Simulation summary

Calculations on Ca12Mg2Cu5 [Imm2, No. 44] with r2SCAN yield a magnetic moment per atom of 0.00 μ_B/atom. With r2SCAN+rVV10, we obtain for TlAuF4 [I4/mcm, No. 140] a magnetic moment per atom of 0.00 μ_B/atom.